Computed values

Compound  Functional  Remark  Result
Li2Se(110)/Cu2CdGeTe4(001) interface  r2SCAN+rVV10  -  ideal work of separation 0.486 J/m^2; shortest interatomic distance across the interface 2.40 Å; interface dipole barrier -0.648 eV
Al(110)/La2BiO2(103) interface, coincidence cell 4  r2SCAN+rVV10  -  ideal work of separation 1.20 J/m^2; shortest interatomic distance across the interface 1.81 Å; contact potential difference Φ(Al) − Φ(La2BiO2) 0.566 eV
I4/mmm HfH2(101) on I-42d ZnGeP2(100)  r2SCAN+rVV10  this method failed a lab check: work of separation  ideal work of separation 1.71 J/m^2
Mg(0001)/Ca2PI(0001) interface  r2SCAN+rVV10  this method failed a lab check: work of separation  ideal work of separation 0.145 J/m^2
Ti2N(111)/Ca(111) interface  r2SCAN+rVV10  -  ideal work of separation 1.46 J/m^2; work of adhesion (limited to the metal's work of cohesion) 1.12 J/m^2; wetting angle θ 0 °; equilibrium interface separation deq 2.55 Å
Fm-3m Al(111) on Pm-3n Nb3Pt(110), fit 4  r2SCAN+rVV10  -  ideal work of separation 3.89 J/m^2; shortest interatomic distance across the interface 2.38 Å; contact potential difference Φ(Al) − Φ(Nb3Pt) -0.759 eV
P63/mmc Hf(10-10) on P213 PtAl(100)  r2SCAN+rVV10  -  ideal work of separation 3.52 J/m^2; shortest interatomic distance across the interface 2.58 Å; contact potential difference Φ(Hf) − Φ(PtAl) -0.606 eV
RhTe(10-11)/CaF2(111) interface  r2SCAN+rVV10  this method failed a lab check: work of separation  ideal work of separation 0.335 J/m^2
TiB2(10-11)/AuSn(0001) interface, coincidence cell 4  r2SCAN+rVV10  -  ideal work of separation 1.88 J/m^2; shortest interatomic distance across the interface 2.15 Å; contact potential difference Φ(TiB2) − Φ(AuSn) 0.501 eV
NbIr3(100)/Au(100) interface  r2SCAN+rVV10  -  ideal work of separation 4.03 J/m^2; shortest interatomic distance across the interface 2.72 Å; contact potential difference Φ(NbIr3) − Φ(Au) -0.0903 eV
LaCuOSe(100)/AgInSe2(110) interface  r2SCAN+rVV10  -  ideal work of separation 0.621 J/m^2; shortest interatomic distance across the interface 2.14 Å; interface dipole barrier -1.33 eV
Sc2Si2O7(111)/Ni(001) interface  r2SCAN+rVV10  this method failed a lab check: a work of adhesion's change between two substrates  ideal work of separation 1.39 J/m^2; work of adhesion (limited to the metal's work of cohesion) 1.39 J/m^2; wetting angle θ 121 °
MgMoN2(10-12)/BaSnO3(100) interface  r2SCAN+rVV10  -  ideal work of separation 1.85 J/m^2; shortest interatomic distance across the interface 2.09 Å; interface dipole barrier 0.716 eV
PbTe(100)/LuN(100) interface  r2SCAN+rVV10  -  ideal work of separation 0.660 J/m^2; shortest interatomic distance across the interface 3.19 Å; interface dipole barrier 0.571 eV
Cu(100)/PdSb2(100) interface  r2SCAN+rVV10  -  ideal work of separation 1.89 J/m^2; shortest interatomic distance across the interface 2.42 Å; contact potential difference Φ(Cu) − Φ(PdSb2) -0.0421 eV
IrGe(001)/BeSe(110) interface, coincidence cell 2  r2SCAN+rVV10  this method failed a lab check: work of separation  ideal work of separation 0.613 J/m^2
Pm-3m K3AuO(110) on Fm-3m CaF2(110)  r2SCAN+rVV10  -  ideal work of separation 0.599 J/m^2; shortest interatomic distance across the interface 2.28 Å; interface dipole barrier -2.07 eV
NiAl(110)/Ge(110) interface  r2SCAN+rVV10  this method failed a lab check: work of separation  ideal work of separation 2.06 J/m^2
HoNiSb(110)/t-ZrO2(100) interface  r2SCAN+rVV10  -  ideal work of separation 1.52 J/m^2; shortest interatomic distance across the interface 1.94 Å; interface dipole barrier 0.855 eV
NbPd3(001)/LiPd(10-10) interface  r2SCAN+rVV10  -  ideal work of separation 4.09 J/m^2; shortest interatomic distance across the interface 2.66 Å; contact potential difference Φ(NbPd3) − Φ(LiPd) 0.202 eV
YRh2(110)/TiN(100) interface  r2SCAN+rVV10  -  ideal work of separation 2.42 J/m^2; shortest interatomic distance across the interface 2.07 Å; contact potential difference Φ(YRh2) − Φ(TiN) 1.36 eV
Cmcm V2B3(010) on Pna21 ZnCl2(010)  r2SCAN+rVV10  this method failed a lab check: work of separation  ideal work of separation 1.55 J/m^2
Fm-3m Pt(110) on P63/mcm Hf5Ge3(0001), fit 2  r2SCAN+rVV10  -  ideal work of separation 6.61 J/m^2; shortest interatomic distance across the interface 2.41 Å; contact potential difference Φ(Pt) − Φ(Hf5Ge3) 2.17 eV
TiN(100)/CaO2(001) interface  r2SCAN+rVV10  this method failed a lab check: work of separation  ideal work of separation 2.01 J/m^2
HfPdSn(110)/CuInS2(110) interface  r2SCAN+rVV10  -  ideal work of separation 1.80 J/m^2; shortest interatomic distance across the interface 2.43 Å; interface dipole barrier -0.465 eV
Fm-3m TaC(100) on P63/mmc Ru(0001), fit 4  r2SCAN+rVV10  -  ideal work of separation 3.52 J/m^2; shortest interatomic distance across the interface 2.07 Å; contact potential difference Φ(TaC) − Φ(Ru) -1.42 eV
Cu3Sn(100)/KO(111) interface  r2SCAN+rVV10  this method failed a lab check: work of separation  ideal work of separation 0.444 J/m^2
P63/mmc Ti(0001) on P-3m1 Ge2Sb2Te5(0001)  r2SCAN+rVV10  this method failed a lab check: work of separation  ideal work of separation 2.32 J/m^2
P-3m1 SrZn2As2(10-11) on F-43m GaAs(110)  r2SCAN+rVV10  -  ideal work of separation 0.461 J/m^2; shortest interatomic distance across the interface 2.50 Å; interface dipole barrier -0.574 eV
BaAl2O4(0001)/Ge2As2Te5(0001) interface  r2SCAN+rVV10  -  ideal work of separation 0.363 J/m^2; shortest interatomic distance across the interface 2.93 Å; interface dipole barrier 0.726 eV
BaBiO3(20-1)/Tm2O2S(0001) interface  r2SCAN+rVV10  -  ideal work of separation 0.685 J/m^2; shortest interatomic distance across the interface 2.15 Å; interface dipole barrier -1.73 eV
Nb3Au(110)/NaInSe2(01-12) interface  r2SCAN+rVV10  this method failed a lab check: work of separation  ideal work of separation 2.57 J/m^2